First-principles data

K2NiCl2F2 (I4/mmm, no. 139)
functional: r2SCAN meta-GGA
cell volume per atom: 19.1 Å³ per atom

GdTe2O5Cl (P4/mmm)
functional: r²SCAN+rVV10
cell volume per atom: 14.1 Å³ per atom